Calculated properties

Compound; Symmetry; Case; Theory; Result
PtZn8; I4/mmm; -1% biaxial strain in the (001) plane; GGA-PBEsol; "density of states within about 0.2 eV of the Fermi level 0.258 states/eV per atom; mean in-plane stress, positive in tension -1.207 GPa"
CaCuO2; Cmmm, orthorhombic; (010) in-plane biaxial strain of -1.5%; DFT-LDA; density of states within about 0.2 eV of the Fermi level 0.267 states/eV per atom
NiPd2Si4Zr; Pm, monoclinic; (100) in-plane biaxial strain of +0.75%; r²SCAN; "density of states within about 0.2 eV of the Fermi level 0.359 states/eV per atom; energy relative to the unstrained cell 0.967 meV/atom; mean in-plane stress, positive in tension 1.394 GPa"
CCdSc2Sn; P4/mmm, tetragonal; -; WC; density of states within about 0.2 eV of the Fermi level 0.274 states/eV per atom